Tl$_2$ZnI$_4$ (#4) | r²SCAN+rVV10 | pressure coefficient of the mean refractive index 87.18 10⁻³ per GPa | largest longitudinal-mode acousto-optic figure of merit 328.8 10⁻¹⁵ s³/kg | maximum Brillouin figure of merit n⁷p²/(ρv) 2577.3 10⁻⁹ m² s/kg